Simulation summary

Within r²SCAN+SOC, the (100) surface of NbWMo [#107] (11.1 Å thick film) is found to have a surface energy σ of 3.63 J/m². Within PBEsol, the (11-20) surface of SrAu6Si [R-3m] (10.1 Å film) is found to have a surface energy σ of 1.03 J/m². Within HSE06, the (110) surface of CsVCl₆ [#216] (10.6 Å thick film) is found to have a surface energy σ of 0.03 J/m². Within PBEsol, the (001) surface of PtAg8 [I4/mmm] (8.0 Å film) is found to have a surface energy σ of 1.24 J/m². The (100) surface of CaScAuTe₃ [#11] (7.8 Å thick film) was studied in HSE06 (remark: doubtful: it includes the strain energy of another functional's geometry), where its surface energy σ equals 0.60 J/m². The (100) surface of CdHg₂SeTe₂ [#44] (6.8 Å thick film) was studied in MACE-MPA-0 (machine-learned potential), where its surface energy σ equals 0.14 J/m². The (110) surface of WSb₂S [#12] (6.3 Å thick film) was studied in PET-OMat-S (machine-learned potential), where its surface energy σ equals 0.73 J/m². Within PBEsol, the (110) surface of Ti₄TaRu₃Al₂ [#99] (6.4 Å thick film) is found to have a surface energy σ of 2.21 J/m².